DFT results

compound & symmetry & case & functional & remark & result \\
\hline
3C-SiC & F-43m & Pd on Si's site, charge +2, no free-carrier scattering, 1e20 defects/cm³ & r2SCAN + T-matrix and Boltzmann transport & this method missed its lab check on dopants that give free carriers; the defect's scattering is probably a little low & average defect scattering rate of 2 THz phonons from the force-constant difference alone 0.12 ns⁻¹; average defect scattering rate of 3 THz phonons from the force-constant difference alone 0.67 ns⁻¹; average defect scattering rate of 4 THz phonons from the force-constant difference alone 2.4 ns⁻¹; average defect scattering rate of 6 THz phonons from the force-constant difference alone 21 ns⁻¹; average defect scattering rate of 8 THz phonons from the force-constant difference alone 140 ns⁻¹; average defect scattering rate of 12 THz phonons from the force-constant difference alone 64 ns⁻¹ \\
cubic diamond (carbon) & - & Sn$_{\mathrm{C}}$, neutral, 1e20 defects/cm³ & HSE06 (partly with r2SCAN force constants) + T-matrix and Boltzmann transport & the same calculation in r2SCAN missed its lab check; from a small supercell, whose images affect the defect strongly & average defect scattering rate of 4 THz phonons from the force-constant difference alone 0.20 ns⁻¹; average defect scattering rate of 6 THz phonons from the force-constant difference alone 1.1 ns⁻¹; average defect scattering rate of 8 THz phonons from the force-constant difference alone 3.8 ns⁻¹; average defect scattering rate of 12 THz phonons from the force-constant difference alone 33 ns⁻¹; average defect scattering rate of 16 THz phonons from the force-constant difference alone 180 ns⁻¹; average defect scattering rate of 24 THz phonons from the force-constant difference alone 100 ns⁻¹ \\
β-gallium sesquioxide & - & La$_{\mathrm{Ga}}$, octahedral Ga site, neutral, 1e20 defects/cm³ & PBEsol (partly with r2SCAN force constants) + T-matrix and Boltzmann transport & the same calculation in r2SCAN missed its lab check & average defect scattering rate of 1.5 THz phonons from the force-constant difference alone 120 ns⁻¹; average defect scattering rate of 2 THz phonons from the force-constant difference alone 40 ns⁻¹; average defect scattering rate of 3 THz phonons from the force-constant difference alone 70 ns⁻¹; average defect scattering rate of 4 THz phonons from the force-constant difference alone 85 ns⁻¹; average defect scattering rate of 6 THz phonons from the force-constant difference alone 75 ns⁻¹ \\
ZnInGaO4 & R3m & Fe on Ga's site, ordered model, charge +1, 4 unpaired electrons, no free-carrier scattering, 1e20 defects/cm³ & r2SCAN + T-matrix and Boltzmann transport & this method missed its lab check on dopants that give free carriers; the defect's scattering is probably a little low; leaves out scattering by the defect's spin or reorientation; the change in the bonds probably reaches beyond the atoms calculated; the real, disordered material conducts heat much less well & average defect scattering rate of 0.5 THz phonons from the force-constant difference alone 0.0038 ns⁻¹; average defect scattering rate of 1 THz phonons from the force-constant difference alone 0.048 ns⁻¹; average defect scattering rate of 1.5 THz phonons from the force-constant difference alone 0.21 ns⁻¹; average defect scattering rate of 2 THz phonons from the force-constant difference alone 0.68 ns⁻¹; average defect scattering rate of 3 THz phonons from the force-constant difference alone 16 ns⁻¹; average defect scattering rate of 4 THz phonons from the force-constant difference alone 17 ns⁻¹ \\
monoclinic hafnium(IV) oxide & - & Nb$_{\mathrm{Hf}}$, charge +1, no free-carrier scattering, 1e20 defects/cm³ & HSE06 (partly with r2SCAN force constants) + T-matrix and Boltzmann transport & the same calculation in r2SCAN missed its lab check on dopants that give free carriers; the defect's scattering is probably a little low; the host's anharmonic force constants fit less well than usual & average defect scattering rate of 1.5 THz phonons from the force-constant difference alone 0.29 ns⁻¹; average defect scattering rate of 2 THz phonons from the force-constant difference alone 1.1 ns⁻¹; average defect scattering rate of 3 THz phonons from the force-constant difference alone 8.5 ns⁻¹; average defect scattering rate of 4 THz phonons from the force-constant difference alone 15 ns⁻¹; average defect scattering rate of 6 THz phonons from the force-constant difference alone 20 ns⁻¹; average defect scattering rate of 8 THz phonons from the force-constant difference alone 33 ns⁻¹ \\
α-germanium & - & Li$_{\mathrm{i}}$, charge +1, no free-carrier scattering, 1e20 defects/cm³ & r2SCAN + T-matrix and Boltzmann transport & this method missed its lab check on dopants that give free carriers & average defect scattering rate of 0.5 THz phonons from the force-constant difference alone 0.0011 ns⁻¹; average defect scattering rate of 1 THz phonons from the force-constant difference alone 0.024 ns⁻¹; average defect scattering rate of 1.5 THz phonons from the force-constant difference alone 0.20 ns⁻¹; average defect scattering rate of 2 THz phonons from the force-constant difference alone 3.6 ns⁻¹; average defect scattering rate of 3 THz phonons from the force-constant difference alone 19 ns⁻¹; average defect scattering rate of 4 THz phonons from the force-constant difference alone 15 ns⁻¹ \\
bixbyite In2O3 & Ia-3 & interstitial Fe, charge +3, 5 unpaired electrons, no free-carrier scattering, 1e20 defects/cm³ & HSE06 (partly with r2SCAN force constants) + T-matrix and Boltzmann transport & the same calculation in r2SCAN missed its lab check on dopants that give free carriers; the defect's scattering is probably a little low; leaves out scattering by the defect's spin or reorientation & average defect scattering rate of 0.5 THz phonons from the force-constant difference alone 0.49 ns⁻¹; average defect scattering rate of 1 THz phonons from the force-constant difference alone 16 ns⁻¹; average defect scattering rate of 1.5 THz phonons from the force-constant difference alone 270 ns⁻¹; average defect scattering rate of 2 THz phonons from the force-constant difference alone 140 ns⁻¹; average defect scattering rate of 3 THz phonons from the force-constant difference alone 190 ns⁻¹; average defect scattering rate of 4 THz phonons from the force-constant difference alone 160 ns⁻¹ \\
zinc blende gallium monoarsenide & - & H$_{\mathrm{As}}$, charge -2, H relaxed off the site, like an interstitial beside a vacancy, no free-carrier scattering, 1e20 defects/cm³ & r2SCAN + T-matrix and Boltzmann transport & this method missed its lab check on dopants that give free carriers; the defect's scattering is probably a little low; rough, as an atom is too loosely held to be harmonic & average defect scattering rate of 0.5 THz phonons from the force-constant difference alone 4.3 ns⁻¹; average defect scattering rate of 1 THz phonons from the force-constant difference alone 39 ns⁻¹; average defect scattering rate of 1.5 THz phonons from the force-constant difference alone 100 ns⁻¹; average defect scattering rate of 2 THz phonons from the force-constant difference alone 82 ns⁻¹; average defect scattering rate of 3 THz phonons from the force-constant difference alone 100 ns⁻¹; average defect scattering rate of 4 THz phonons from the force-constant difference alone 160 ns⁻¹ \\
wurtzite zinc monoxide & - & vanadium at the zinc position, charge +3, no free-carrier scattering, 1e20 defects/cm³ & PBEsol (partly with r2SCAN force constants) + T-matrix and Boltzmann transport & the same calculation in r2SCAN missed its lab check on dopants that give free carriers; the defect's scattering is probably a little low; the longest shear waves are probably too slow & average defect scattering rate of 0.5 THz phonons from the force-constant difference alone 0.083 ns⁻¹; average defect scattering rate of 1 THz phonons from the force-constant difference alone 0.93 ns⁻¹ \\
diamond cubic elemental silicon & - & Cl$_{\mathrm{Si}}$, charge +1, no free-carrier scattering, 1e20 defects/cm³ & r2SCAN + T-matrix and Boltzmann transport & this method missed its lab check on dopants that give free carriers; rough, as its electronic state depends on the k-points; rough, as an atom is too loosely held to be harmonic; its structure depends on the supercell's size & average defect scattering rate of 1 THz phonons from the force-constant difference alone 0.83 ns⁻¹; average defect scattering rate of 1.5 THz phonons from the force-constant difference alone 6.9 ns⁻¹; average defect scattering rate of 2 THz phonons from the force-constant difference alone 190 ns⁻¹; average defect scattering rate of 3 THz phonons from the force-constant difference alone 150 ns⁻¹; average defect scattering rate of 4 THz phonons from the force-constant difference alone 170 ns⁻¹; average defect scattering rate of 6 THz phonons from the force-constant difference alone 120 ns⁻¹ \\
zinc blende Ge$_{0.5}$Si$_{0.5}$ & - & Ca$_{\mathrm{Si}}$, ordered model, charge -2, Ca relaxed off the site, no free-carrier scattering, 1e20 defects/cm³ & PBEsol (partly with r2SCAN force constants) + T-matrix and Boltzmann transport & the same calculation in r2SCAN missed its lab check on dopants that give free carriers; from a small supercell, whose images affect the defect strongly; the real, disordered material conducts heat much less well; rough, as an atom is too loosely held to be harmonic & average defect scattering rate of 0.5 THz phonons from the force-constant difference alone 0.10 ns⁻¹; average defect scattering rate of 1 THz phonons from the force-constant difference alone 2.4 ns⁻¹; average defect scattering rate of 1.5 THz phonons from the force-constant difference alone 140 ns⁻¹; average defect scattering rate of 2 THz phonons from the force-constant difference alone 140 ns⁻¹; average defect scattering rate of 3 THz phonons from the force-constant difference alone 110 ns⁻¹; average defect scattering rate of 4 THz phonons from the force-constant difference alone 95 ns⁻¹ \\
wurtzite GaN & P63mc & La on Ga's site, neutral, 1e20 defects/cm³ & r2SCAN + T-matrix and Boltzmann transport & this method missed its lab check & average defect scattering rate of 1 THz phonons from the force-constant difference alone 0.29 ns⁻¹; average defect scattering rate of 1.5 THz phonons from the force-constant difference alone 1.7 ns⁻¹; average defect scattering rate of 2 THz phonons from the force-constant difference alone 7.5 ns⁻¹; average defect scattering rate of 3 THz phonons from the force-constant difference alone 140 ns⁻¹; average defect scattering rate of 4 THz phonons from the force-constant difference alone 86 ns⁻¹; average defect scattering rate of 6 THz phonons from the force-constant difference alone 36 ns⁻¹ \\